Computed values

We ran r2SCAN on SiY₅ (No. 12) (remark: without LO-TO splitting) and found that its highest phonon wavenumber at q = 0 (without LO–TO splitting) is 325 cm-1.
When BaSi₈Sr₃ (No. 155) is calculated with PET-OMAD-S (machine-learned potential), the bulk modulus is 56 GPa.
When BaVF6 (R-3m) is calculated with PBEsol (remark: doubtful: the cell is unstable against strain in DFT), the C11 is 39.53 GPa, the C12 is 96.49 GPa, the C13 is 32.29 GPa, the C33 is 109.8 GPa and the C44 is -26.55 GPa.
We ran PBEsol on ScInCdSe3 (Cmcm) and found that its CBM effective mass is 0.62 m0.
We ran PBEsol on CsLi₂RbSe₂ (No. 99) and found that its C13 is 14.05 GPa, its C33 is 28.69 GPa, its C44 is 9.77 GPa, its ν_VRH is 0.248, its longitudinal wave velocity of the polycrystalline aggregate is 3.092 km s⁻¹ and its S-wave velocity of the polycrystalline material is 1.790 km s⁻¹.
When S₂SbSc (No. 1) is calculated with LDA, the CBM effective mass is 0.52 m0.
We ran r²SCAN+D3(BJ)-ATM on As₂P₁₀Ru₃ (No. 1) and found that its ΔH_mix relative to RuP₄ (P1̄) and RuAs₄ (P1̄) is 19.52 meV atom⁻¹.
We ran LDA on H₂RbSi (No. 5) and found that its harmonic mean of the directional hole effective masses is 2.199 m0.
When Cu2ZnSiSe2Te2 (Fmm2) (+2% uniaxial strain along [001], other dimensions held) is calculated with LDA+U, the strain energy E_s is 2.509 meV atom⁻¹ and the uniaxial stress (+ tensile, − compressive) is 1.806 GPa.
When CuRu₂Y₃ (No. 123) is calculated with r2SCAN, the phonon-limited basal-plane resistivity at 300 K is 15.34 μΩ-cm, the 300 K lattice-scattering resistivity along c is 9.903 μΩ-cm, the electron-phonon coupling parameter is 0.251 and the electronic mean free path ℓ at 300 K is 11.94 nm.
We ran r2SCAN on LiO₄PZn (No. 82) (-1% uniaxial strain along [100]) and found that its theoretical minimum vertical band gap is 5.825 eV.
We ran OFR2 on Cu2ZnAl (Fm-3m) (on the lattice of Ir2ZnAl) and found that its DOS near E_F (about ±0.2 eV) is 0.181 states/eV per atom and its mean Fermi velocity ⟨v_F⟩ is 13.82 10⁵ m/s.
We ran PBEsol on As₃B₇N₄ (No. 119) and found that its E_form is -0.18 eV atom⁻¹.
When InGa3Al2N6 (C222) is calculated with r2SCAN, the CBM effective mass is 0.21 m0.
We ran PBEsol on IrSeSn (No. 14) and found that its lowest zone-centre optic mode frequency (negative when imaginary) is 81.02 cm-1.
We ran PBEsol on AlCuGa (No. 129) and found that its bulk modulus is 98 GPa.
When SnCu (R-3m) is calculated with WC, the DOS near E_F (about ±0.2 eV) is 0.367 states/eV per atom.
We ran r2SCAN on Ba₂STe (No. 123) and found that its total energy with respect to the R3̄m structure is 59.54 meV atom⁻¹.
We ran optB88-vdW on IrPdSi₂ (No. 31) and found that its volume is 14.9 Å³ per atom.
When Co₆GaGe₄Zn (No. 191) is calculated with PBEsol, the unit-cell parameter a is 4.961 Å, the lattice constant c is 7.562 Å, the mass density is 8.029 g/cm³ and the average nearest-neighbor distance is 2.390 Å.
When Ta2MoW3 (Cmmm) is calculated with SOGGA11, the volume is 16.7 Å³ per atom.
We ran PBEsol on Si₂Ta (No. 70) (+4.5% shear strain between [100] and [001]) and found that its lowest zone-centre optic mode frequency (negative when imaginary) is 142.1 cm-1.
When Ca₂GeRu₄Si₃Sr₂ (No. 107) is calculated with optB88-vdW, the theoretical E_gap is 0.00 eV.
When SSeTe₄Zn₆ (No. 23) is calculated with r2SCAN, the CBM effective mass is 0.10 m0.